ordered Ga$_{0.2}$Al$_{0.8}$P$_{0.8}$Sb$_{0.2}$ in R3m; HSE (remark: doubtful: it includes the strain energy of another functional's geometry); formation energy per atom -0.55 eV/atom
Hf$_{2}$Nb$_{2}$CN$_{3}$ in Cmmm; MACE-MPA-0 (machine-learned potential); formation energy per atom -1.25 eV/atom